cubic Ag$_{3}$NbS$_{4}$ (silver niobium sulfide) (space group P-43m, cubic)
functional: GGA-PBEsol
calculated density: 4.337 g/cc
average nearest-neighbor distance: 2.396 Å
lattice parameter a: 5.930 Å
mean interatomic distance between silver and its 4 nearest neighbouring atoms: 2.500 Å